Computed values

compound  theory  minimum atom–atom distance between film and substrate [angstrom]  interface dipole (ID) [eV]
Al(111) (Fm-3m)/CaMg2Sb2(0001) (P-3m1)  r2SCAN+rVV10  2.78  0.570
P-31c Ti6O(10-10) on P2/c ZnWO4(010)  r2SCAN+rVV10  1.91  -0.938
Ni3S2(01-12) (R32)/SrZrN2(10-14) (R-3m), coincidence cell 2  r2SCAN+rVV10  1.89  2.64
RuB2(110) (Pmmn)/GaN(11-20) (P63mc)  r2SCAN+rVV10  1.49  1.06
P4/mbm V3B2(110) on R-3 Te4O9(0001)  r2SCAN+rVV10  1.71  -0.883
HgIn(01-12) (R-3m)/AlSb(110) (F-43m)  r2SCAN+rVV10  2.75  -0.529
P213 RhSi(100) on F-43m AlSb(110)  r2SCAN+rVV10  2.40  -0.0585
Pt(100) (Fm-3m)/PdSe(001) (P42/mbc)  r2SCAN+rVV10  2.40  0.588
TmTl(110) (Pm-3m)/In2O3(110) (Ia-3)  r2SCAN+rVV10  2.05  -0.0257
NbN(100) (Fm-3m)/InGaAs2(100) (P-4m2) [zincblende (110)]  r2SCAN+rVV10  2.72  -1.65
Bi4Se3(0001) (R-3m)/CdSnAs2(110) (I-42d)  r2SCAN+rVV10  2.80  -0.336
Nb(110) (Im-3m)/Nd2O3(0001) (P-3m1)  r2SCAN+rVV10  2.11  2.00